DFT results

[r2SCAN, against HSE06's band edges] rhombohedral BiAlO3 in #161, gallium substitutional on bismuth: defect's acceptor level, above the valence-band top = 3.08 eV, defect's deepest level, from the nearer band edge = 1.06 eV
[r2SCAN meta-GGA] orthorhombic Sc2Ni2Si in #71: volume = 15.3 Å³ per atom
[r2SCAN meta-GGA] CsCl-type nickel monosilicide: formation energy = -0.23 eV per atom; vs lab value: NiSi (Pnma): formation enthalpy -89.6 kJ/mol, or -0.464 eV/atom (298 K)
[r2SCAN meta-GGA] monoclinic Zr5O2 in #15: elongation of the equilibrium shape = 1.06, flatness of the equilibrium shape = 1.03, share of the equilibrium shape on its main form of face = 22.8 %, mean surface energy of the equilibrium shape = 1.82 J/m², formation energy of a 5 nm particle = -1.468 eV per atom, sphericity of the equilibrium shape = 0.95
[the study of a defect (r2SCAN, against HSE06's band edges)] monoclinic Cu2HgGeTeS3 in #8, chromium substitutional on copper: defect's formation energy in mid-gap, under the growth that favours it = 1.31 eV
[a learned potential (on structures that it relaxed and DFT didn't)] orthorhombic Bi2Au4O5 in #52, ion: Cu, by: interstitial, directions: 1: migration barrier for interstitial Cu along the easiest path, by a learned potential = 1.004 eV
[r2SCAN meta-GGA] tetragonal ScHf4NbSi4 in #83: shear modulus = 101 GPa, Young's modulus = 248 GPa
[r2SCAN+rVV10] wolframite-type magnesium tungstate in #13, (100)-oriented surface (remark: may be polar): surface energy = 3.70 J/m²
[r2SCAN+rVV10] orthorhombic Co3Al2B2 in #65, (010)-oriented surface: surface energy = 2.21 J/m²
[r2SCAN meta-GGA] monoclinic Y7CoAl24O48 in #5: volume = 10.6 Å³ per atom
[r2SCAN+rVV10] low-temperature argyrodite Ag9GaSe6: bulk modulus = 62 GPa
[r2SCAN+rVV10] orthorhombic La3N2Cl3 in #63: formation energy = -2.32 eV per atom
[r2SCAN meta-GGA] TiV4W in F-43m, (211) surface: surface energy = 2.84 J/m²
[r2SCAN meta-GGA] rhombohedral Pt4Ag in #166: density = 18.93 g/cm³, energy above competing phases = 24 meV/atom, cohesive energy = 5.11 eV/atom, states at Fermi level = 1.24 per eV per atom
[r2SCAN+rVV10] monoclinic Tl2MnCl4 in #11, (102)-oriented surface: surface energy = 0.23 J/m²
[r2SCAN meta-GGA] double perovskite Ca2MgIrO6: largest atomic moment = 1.13 μB, magnetisation = 0.00 T, lead of parallel spins over the best other order = -53 meV per magnetic atom
[HSE06 hybrid DFT] orthorhombic scandium tungstate: magnetic moment = 0.00 μB per atom
[r2SCAN+rVV10] monoclinic Tl3PbBi in #12, (311)-oriented surface: surface energy = 0.45 J/m²
[r2SCAN meta-GGA] hexagonal Zr2ZnN in #194: magnetic moment = 0.00 μB per atom
[HSE06 with spin-orbit coupling where it matters, averaged at 300 K, over all directions] cubic BAs in F-43m: mean hole mass in HSE06 = 0.33 mₑ
[r2SCAN meta-GGA] ScRu2Sb in Fm-3m: density = 9.59 g/cm³, energy above competing phases = -97 meV/atom, cohesive energy = 5.45 eV/atom, states at Fermi level = 0.04 per eV per atom
[r2SCAN+rVV10] cubic cadmium telluride: density = 5.75 g/cm³, cohesive energy = 2.43 eV/atom; vs lab value: density 5.851 g/cm³ (single crystal), cohesive energy 2.2 eV per atom
[r2SCANh] rhombohedral SrNi4O8 in #166: largest atomic moment = 1.69 μB, magnetisation = 0.00 T, lead of parallel spins over the best other order = -4 meV per magnetic atom
[r2SCAN+rVV10] tetragonal Hg24Zn7ReSe32 in #121: shear modulus = 15 GPa, Young's modulus = 41 GPa